HSE gives the Ga$_2$PAs (010) surface [P2$_1$/m, No. 11] (13.7 Å film) a mean distance to the closest neighbouring atom of 2.342 Å, an extent of the slab's atomic coordinates along the surface normal of 12.35 Å and a shortest interatomic distance d$_{min}$ of 2.281 Å.

r²SCAN predicts that the MoCr$_2$ (10$\bar{1}$0) surface [P6$_3$/mmc, No. 194] (4.1 Å film) has a mean distance to the closest neighbouring atom of 2.300 Å, an extent of the slab's atomic coordinates along the surface normal of 2.214 Å and a shortest interatomic distance d$_{min}$ of 2.234 Å.

r²SCAN predicts that the Ba$_2$Cu$_3$O$_5$ (010) surface [Immm, No. 71] (5.9 Å film) has a mean distance to the closest neighbouring atom of 2.036 Å, an extent of the slab's atomic coordinates along the surface normal of 4.033 Å and a shortest interatomic distance d$_{min}$ of 1.829 Å.

r²SCAN gives the (100) surface of Ba4LaO5 [I4] (4.3 Å film) a mean distance to the closest neighbouring atom of 2.378 Å, an extent of the slab's atomic coordinates along the surface normal of 3.934 Å and a shortest interatomic distance d$_{min}$ of 2.073 Å.

r²SCAN predicts that the In$_2$Ga$_3$AsSb$_4$ (010) surface [Imm2, No. 44] (6.6 Å film) has a mean distance to the closest neighbouring atom of 2.659 Å, an extent of the slab's atomic coordinates along the surface normal of 5.083 Å and a shortest interatomic distance d$_{min}$ of 2.540 Å.

HSE gives the Ag$_2$GeSTe$_2$ (100) surface [Cmc2$_1$, No. 36] (19.5 Å film) a mean distance to the closest neighbouring atom of 2.478 Å, an extent of the slab's atomic coordinates along the surface normal of 17.70 Å and a shortest interatomic distance d$_{min}$ of 2.311 Å.

r2SCAN+D3(BJ) gives a sheet of MoReS2Se2 [Pm] (1 layer) a mean distance to the closest neighbouring atom of 2.423 Å, a height difference Δz between the highest and lowest atoms of 3.432 Å, a lattice parameter a of 3.186 Å and a b lattice parameter of 5.634 Å.

r²SCAN predicts that the Ti$_2$NbVO$_8$ (100) surface [Imm2, No. 44] (9.8 Å film) has a mean distance to the closest neighbouring atom of 1.871 Å, an extent of the slab's atomic coordinates along the surface normal of 9.008 Å and a shortest interatomic distance d$_{min}$ of 1.663 Å.

GGA-PBEsol predicts that the MnCo$_5$ (101) surface [P4/mmm, No. 123] (11.9 Å film) (remark: doubtful) has a mean distance to the closest neighbouring atom of 2.392 Å, an extent of the slab's atomic coordinates along the surface normal of 10.95 Å and a shortest interatomic distance d$_{min}$ of 2.331 Å.

r²SCAN gives the (100) surface of PtPb2 [I4/mcm] (10.5 Å film) a mean distance to the closest neighbouring atom of 2.820 Å, an extent of the slab's atomic coordinates along the surface normal of 9.402 Å and a shortest interatomic distance d$_{min}$ of 2.748 Å.

r²SCAN predicts that the TiTa$_2$W$_2$Mo$_4$ (100) surface [C2/m, No. 12] (12.8 Å film) has a mean distance to the closest neighbouring atom of 2.662 Å, an extent of the slab's atomic coordinates along the surface normal of 11.72 Å and a shortest interatomic distance d$_{min}$ of 2.508 Å.

HSE predicts that the melilite-type Be$_2$Y$_2$SiO$_7$ (100) surface (7.3 Å film) has a mean distance to the closest neighbouring atom of 1.681 Å, an extent of the slab's atomic coordinates along the surface normal of 6.030 Å and a shortest interatomic distance d$_{min}$ of 1.495 Å.

r²SCAN predicts that the (11-20) surface of Pd2Te3 [R-3m] (6.0 Å film) has a mean distance to the closest neighbouring atom of 2.641 Å, an extent of the slab's atomic coordinates along the surface normal of 5.193 Å and a shortest interatomic distance d$_{min}$ of 2.612 Å.

HSE predicts that the Cd$_4$HgS$_4$Te (010) surface [Imm2, No. 44] (8.5 Å film) has a mean distance to the closest neighbouring atom of 2.525 Å, an extent of the slab's atomic coordinates along the surface normal of 7.609 Å and a shortest interatomic distance d$_{min}$ of 2.479 Å.

HSE06+D3 predicts that a nanosheet of MgSnAt$_4$ [C2/m, No. 12] (2 layers) has a mean distance to the closest neighbouring atom of 3.075 Å, a height difference Δz between the highest and lowest atoms of 11.01 Å and an average layer spacing d$_{avg}$ of 7.294 Å.

r²SCAN predicts that the CsAuF$_6$ (11$\bar{2}$0) surface [R$\bar{3}$, No. 148] (8.0 Å film) has a mean distance to the closest neighbouring atom of 2.053 Å, an extent of the slab's atomic coordinates along the surface normal of 6.903 Å and a shortest interatomic distance d$_{min}$ of 1.903 Å.